DFT results

1. nickel interstitial in amorphous CaMgSi2O6, mean over cells' lowest sites: r2SCAN+rVV10 on r2SCAN geometries (remark: not checked against measurements; a learned potential made the glass) charge-state transition level (+2/+1) referenced to the VBM 2.24 eV, charge-state transition level (+1/0) referenced to the VBM 3.17 eV, charge-state transition level (0/-1) referenced to the VBM 3.92 eV
2. InP, potassium interstitial: DD-RSH-CAM + a hydrogenic model with r2SCAN's band mass (remark: a lower state may be missing; this method missed its lab check) charge-state transition level (+1/0) referenced to the VBM 1.45 eV, charge-state transition level (+1/0) under the CBM 0.00 eV
3. Zr on W's site beside O on Se's site in free-standing monolayer 2H-WSe2: dielectric-dependent range-separated hybrid r2SCAN (remark: such values missed their lab check) charge-state transition level (0/-1) referenced to the VBM 0.97 eV, charge-state transition level (0/-1) under the CBM 1.61 eV, (0/-1) transition level referenced to vacuum -4.80 eV, charge-state transition level (-1/-2) referenced to the VBM 1.95 eV, charge-state transition level (-1/-2) under the CBM 0.63 eV, (-1/-2) transition level referenced to vacuum -3.82 eV
4. cubic SrTiO3 (Pm-3m), Co on Ti's site: HSE06 (remark: less sure for a partly filled d or f shell; a charge may not be stable; the host's gap is unsure; this method missed its lab check) charge-state transition level (+2/+1) referenced to the VBM 0.45 eV, charge-state transition level (+2/+1) under the CBM 2.88 eV, charge-state transition level (+1/0) referenced to the VBM 0.48 eV, charge-state transition level (+1/0) under the CBM 2.85 eV, charge-state transition level (0/-1) referenced to the VBM 0.64 eV, charge-state transition level (0/-1) under the CBM 2.69 eV
5. anatase TiO2, magnesium interstitial: DD-RSH-CAM (remark: a lower state may be missing; this method missed its lab check) charge-state transition level (+2/+1) referenced to the VBM 4.22 eV, charge-state transition level (+2/+1) under the CBM 0.44 eV
6. h-BN, antimony on the boron site: DD-RSH-CAM charge-state transition level (+2/+1) referenced to the VBM 1.13 eV, charge-state transition level (+2/+1) under the CBM 5.60 eV, charge-state transition level (+1/0) referenced to the VBM 1.40 eV, charge-state transition level (+1/0) under the CBM 5.33 eV, charge-state transition level (0/-2) referenced to the VBM 5.81 eV, charge-state transition level (0/-2) under the CBM 0.92 eV
7. an extra Mo atom in amorphous Si4O5N2, mean over cells' lowest sites: r2SCAN (remark: not checked against measurements; a learned potential made the glass) charge-state transition level (+2/+1) referenced to the VBM 1.27 eV, charge-state transition level (+1/0) referenced to the VBM 1.69 eV
8. 2H-MoS2 (P6_3/mmc, #194), bismuth on the molybdenum site: r2SCAN+rVV10 with HSE06 band edges (remark: spin-orbit coupling matters here, and is left out; this method missed its lab check) charge-state transition level (0/-1) referenced to the VBM 0.55 eV, charge-state transition level (0/-1) under the CBM 0.93 eV
9. AlSb, zirconium on the aluminum site: r2SCAN+rVV10 with HSE06 band edges (remark: spin-orbit coupling matters here, and is left out; less sure for a partly filled d or f shell; this method missed its lab check) charge-state transition level (+1/0) referenced to the VBM 0.94 eV, charge-state transition level (+1/0) under the CBM 0.81 eV, charge-state transition level (0/-1) referenced to the VBM 1.30 eV, charge-state transition level (0/-1) under the CBM 0.45 eV
10. monoclinic ZrO2 (P21/c), Hg on Zr's site, net spin 0 μB at charge +2 and 1 μB at charge +1: r2SCAN (remark: the host itself traps this carrier about as well; this method missed its lab check) charge-state transition level (+2/+1) referenced to the VBM 0.11 eV, charge-state transition level (+2/+1) under the CBM 4.04 eV
11. zinc-blende SiGe (F-43m), interstitial Co, an ordered alloy, in its lowest form at each charge: HSE06 (remark: the spin is unsure; not checked against measurements) charge-state transition level (+1/0) referenced to the VBM 1.03 eV, rate of change with pressure of ET − EV for the (+1/0) level -3 meV/GPa, pressure coefficient of EC − ε(+1/0) -15 meV/GPa
12. HfZrO4 (P21), W on Zr's site, an ordered alloy: G0W0@r2SCAN + r2SCAN relaxation energies (remark: spin-orbit coupling matters here, and is left out; less sure for a partly filled d or f shell; the carriers may be the host's own; a charge may not be stable; the host's gap may be too narrow; not converged with the cell's size; not checked against measurements) charge-state transition level (-3/-4) referenced to the VBM 5.50 eV
13. CaF2 (Fm-3m, #225), carbon interstitial: DD-RSH-CAM (remark: a lower state may be missing; a charge may not be stable; the host's gap may be too wide; this method missed its lab check) charge-state transition level (0/-1) referenced to the VBM 9.89 eV, charge-state transition level (0/-1) under the CBM 3.45 eV, charge-state transition level (-1/-2) referenced to the VBM 10.08 eV, charge-state transition level (-1/-2) under the CBM 3.26 eV
14. vacant Bi site in freestanding monolayer BiOCl: r2SCAN+rVV10 with spin–orbit coupling (remark: the same atoms are lower as another defect; such values missed their lab check) charge-state transition level (0/-1) referenced to the VBM 0.33 eV, charge-state transition level (0/-1) under the CBM 2.52 eV, (0/-1) transition level referenced to vacuum -7.41 eV
15. hexagonal La2O3, antimony on the lanthanum site: r2SCAN with HSE06 band edges (remark: r2SCAN misplaces the host's 4f levels; the host's gap may be too narrow) charge-state transition level (+2/0) referenced to the VBM 2.38 eV, charge-state transition level (+2/0) under the CBM 2.90 eV
16. CuAu-ordered GaAlAs2 (P-4m2), Zr on Ga's site, an ordered alloy: r2SCAN with HSE06 band edges (remark: less sure for a partly filled d or f shell; this method missed its lab check) charge-state transition level (+1/0) referenced to the VBM 1.23 eV, charge-state transition level (+1/0) under the CBM 0.61 eV
17. one additional Ca atom in an amorphous SiOₓ network with x = 1.5, mean over cells' lowest sites: r2SCAN+rVV10 on r2SCAN geometries (remark: not checked against measurements; the glass is a bond-switching model; charge or spin leaves the guest in some cells) charge-state transition level (+2/+1) referenced to the VBM 1.48 eV, charge-state transition level (+1/0) referenced to the VBM 1.81 eV
18. baddeleyite-type HfO2, silver on the hafnium site, in its lowest form at each charge: r2SCAN (remark: not checked against measurements) charge-state transition level (-1/-2) referenced to the VBM 1.57 eV, rate of change with pressure of ET − EV for the (-1/-2) level 27 meV/GPa, pressure coefficient of EC − ε(-1/-2) -21 meV/GPa
19. Al substituting for Ga in free-standing monolayer GaS: dielectric-dependent range-separated hybrid r2SCAN (remark: such values missed their lab check) charge-state transition level (0/-1) referenced to the VBM 4.16 eV, charge-state transition level (0/-1) under the CBM 0.13 eV, (0/-1) transition level referenced to vacuum -3.17 eV
20. GaAl7N8 (Cm), Sb on Al's site, an ordered alloy, on the 4b site with 4 N neighbours at a mean 1.89 Å: r2SCAN with HSE06 band edges (remark: a charge may not be stable; the host's gap may be too narrow) charge-state transition level (0/-1) referenced to the VBM 4.77 eV, charge-state transition level (0/-1) under the CBM 0.46 eV, charge-state transition level (-1/-2) referenced to the VBM 4.91 eV, charge-state transition level (-1/-2) under the CBM 0.32 eV
21. in-layer Te interstitial defect in free-standing ML 2H-WTe2: dielectric-dependent range-separated hybrid r2SCAN (remark: a charge is only barely stable; such values missed their lab check) charge-state transition level (+2/+1) referenced to the VBM 0.08 eV, charge-state transition level (+2/+1) under the CBM 1.82 eV, (+2/+1) transition level referenced to vacuum -5.12 eV
22. N_S–V_S complex with both defects in the same S plane of free-standing monolayer 2H-WS2: dielectric-dependent range-separated hybrid r2SCAN (remark: such values missed their lab check) charge-state transition level (+1/0) referenced to the VBM 0.23 eV, charge-state transition level (+1/0) under the CBM 2.69 eV, (+1/0) transition level referenced to vacuum -6.20 eV, charge-state transition level (0/-1) referenced to the VBM 1.24 eV, charge-state transition level (0/-1) under the CBM 1.69 eV, (0/-1) transition level referenced to vacuum -5.20 eV
23. YAG (Y3Al5O12) (Ia-3d), N on O's site: r2SCAN with HSE06 band edges (remark: a charge may not be stable; an unsure finite-size correction; the carriers may be the host's own; the host's gap may be too narrow; this method missed its lab check) charge-state transition level (+5/+4) referenced to the VBM 0.16 eV, charge-state transition level (+5/+4) under the CBM 6.09 eV
24. diamond cubic Si (Fd-3m), interstitial Mg, net spin 0 μB at charge +2 and 1 μB at charge +1: DD-r2SCAN (remark: depends on the cell's size) charge-state transition level (+2/+1) referenced to the VBM 0.85 eV, charge-state transition level (+2/+1) under the CBM 0.29 eV [experiment: Si (Fd-3m): defect level below the conduction band = 0.25 eV (for Mg, interstitial Mg, double donor, second donor level, absorption and ESR), defect level below the conduction band = 107.5 meV, or 0.1075 eV (for Mg, double donor, interstitial, neutral Mg0)]